DFT results

DFT (r2SCAN) gives Sr-site Ca (Ca_Sr) in Mg2 Pd1 Sr1 [Cmcm] (1 in 8) a mean distance from the doped site to its 13 nearest neighbours of 3.469 Å and a change in volume per atom of -1.172 %.